{"compound": "polar Pca2₁ ZrO2 containing Mg on 3.12% of cation sites together with compensating O-site vacancies on 1.56% of O sites", "system": "(111) epitaxial film, +2% biaxial strain, alloy modeled by one Zr31MgO63 SQS", "method": "DFT-PBEsol", "remark": "not checked against measurements", "a lattice parameter [angstrom]": 5.296, "unit-cell edge b [angstrom]": 5.092, "c [angstrom]": 5.107}
{"compound": "melt-quenched amorphous InGaZnO4 (quench rate 270 K/ps)", "system": "Ga atom (bonded to 4 O; 2.62 Å from the defect) at interstitial H (charge +1; as a hydroxyl; nearest metals Ga at 2.4 Å, Ga at 2.6 Å, In at 2.7 Å, In at 2.8 Å and Ga at 2.9 Å)", "method": "DFT-r2SCAN", "remark": "such values missed their lab check; a learned potential made the glass", "quadrupole interaction constant C_Q of the ⁷¹Ga nucleus [MHz]": 21.5, "asymmetry parameter of the nuclear quadrupole interaction": 0.75}
{"compound": "zinc blende CSi", "system": "Be_Si center, BTE-RTA, T = 300 K, q = -2, n_def = 1e20 cm⁻³, carrier-phonon scattering not included", "method": "HSE06 (partly with r2SCAN force constants) + T-matrix and Boltzmann transport", "remark": "the same calculation in r2SCAN missed its lab check on dopants that give free carriers; the defect's scattering is probably a little low; the change in the bonds probably reaches beyond the atoms calculated", "frequency at which the cumulative κ_L reaches 50% of its total [THz]": 4.5, "MFP below which phonons contribute 50% of the lattice thermal conductivity [nm]": 840}
{"compound": "Mg", "space_group": "P6_3/mmc", "system": "1/3[-1-123](11-22) slip", "method": "PBEsol on r2SCAN geometries", "remark": "not checked against measurements", "unstable stacking energy, atoms relaxed only perpendicular to the fault plane [mJ/m²]": 538}
{"compound": "TaCl5 adsorbed on the clean NiSi(010) surface, indexed in the Pnma setting with b shortest", "system": "molecularly adsorbed at 0.89 per nm²", "method": "rev-vdW-DF2", "remark": "not checked against measurements; may include a relaxation of the slab itself; the thin slab distorts; the surface is metastable, as it has a lower form; at best metastable, as a reacted form is lower in r2SCAN+rVV10", "electronic adsorption energy ΔE_ads, exothermic negative [eV]": -1.99}
{"compound": "the reaction Ta(NH)F5* → Ta(HF)NF4* on N-terminated ε-TaN(10-11)", "method": "RPBE//rev-vdW-DF2", "remark": "a lower path, on which other bonds change too, may exist; the barrier may be far too high, as the path may not begin at the reactant's lowest pose; only an estimate, as no saddle converged", "E_TS − E_IS, with the adsorbed reactant as initial state [eV]": 1.78}
{"compound": "baddeleyite-type HfO2", "system": "Re_Hf center, spin magnetic moments of 1 and 0 μB in charge states -4 and -5, respectively", "method": "DFT-HSE06", "remark": "an unsure charge correction; the host also self-traps holes; such energies were too low in their lab check", "classical (Franck-Condon) emission energy for radiative hole capture at charge -5 [eV]": 4.30}
{"compound": "the aqueous cleavage of the Si-N bond of Si(OH)3-NHSiH3 (a cluster model of silicon nitride) by HF with H3O⁺", "system": "3 further explicit waters, etchant at 1 mol/L, its parts already together, associative path", "method": "r2SCAN-D4/SMD//B3LYP-D4", "remark": "this method missed its lab check", "ΔG of the reactant complex vs. separated reactants (25 °C) [kJ mol⁻¹]": 12.1, "G(TS1) − G(separated reactants) for Si–F bond formation with H transfer at 25 °C [kJ mol⁻¹]": 27.3, "Gibbs free energy of the intermediate (adduct) relative to the separated reactants at 25 °C [kJ mol⁻¹]": -18.1, "Gibbs energy of the Si–N cleavage transition state (TS2) at 25 °C measured from the reactants at infinite separation [kJ mol⁻¹]": -5.2, "ΔG of the product complex vs. separated reactants (25 °C) [kJ mol⁻¹]": -62.6}
{"compound": "NNb", "space_group": "P-6m2", "system": "copper impurity atoms dissolved, Δμ_i ≤ 0 and vacancy E_f ≥ 0 as the only bounds on the rich limits, no limits from other compounds", "method": "optB86b-vdW on r2SCAN geometries", "remark": "not checked against measurements", "equilibrium interstitial diffusion activation energy Q in the Nb-rich limit, measured from its lowest-energy site [eV]": 6.84, "equilibrium interstitial diffusion activation energy Q in the N-rich limit, measured from its lowest-energy site [eV]": 9.51}
{"compound": "gas-phase oxidative addition of SiH4 to Ru(CH2CHCHCH2)(CO)2 to form RuH(CH2CHCHCH2)(SiH3)(CO)2", "method": "ωB97M-V//ωB97X-D3(BJ)", "ratio of the Eckart tunneling-corrected to the uncorrected rate constant for the highest TS at 100 °C": 1, "ratio of the Eckart tunneling-corrected to the uncorrected rate constant for the highest TS at 200 °C": 1, "ratio of the Eckart tunneling-corrected to the uncorrected rate constant for the highest TS at 300 °C": 1, "ratio of the Eckart tunneling-corrected to the uncorrected rate constant for the highest TS at 400 °C": 1}
{"compound": "zinc blende Ge0.5Si0.5", "system": "Cu_Ge center, ordered cell, defect charge -1, scattering by free carriers not included", "method": "HSE06 (partly with r2SCAN force constants) + T-matrix and Boltzmann transport", "remark": "the same calculation in r2SCAN missed its lab check on dopants that give free carriers; rough, as its electronic state depends on the k-points; the real, disordered material conducts heat much less well; the force constants are rough", "defect concentration for a 10% reduction in lattice thermal conductivity at 300 K [cm⁻³]": 5.5e+17, "defect concentration for a 50% reduction in lattice thermal conductivity at 300 K [cm⁻³]": 1.4e+19}
{"compound": "hydroxylated wurtzite ZnO(0001), with 5.6 bridging OH per nm²", "system": "etch step *Zn + *OH + HF(g) → *Zn-F + H2O(g) (HF turning OH into H2O), lateral cell area of 1.08 nm²", "method": "transition-state theory on rev-vdW-DF2//r2SCAN+rVV10", "remark": "not checked against measurements; a higher saddle may lie on the way; the polar slab has an unscreened field; the products lie above the transition state; the saddle covers only a later part of the step", "log10 of the rate constant for crossing the barrier from the initial state, in s⁻¹, at 25 °C": 9.5, "log10 of the rate constant for crossing the barrier from the initial state, in s⁻¹, at 250 °C": 11.0, "log10 of the rate constant for crossing the barrier from the initial state, in s⁻¹, at 600 °C": 11.8}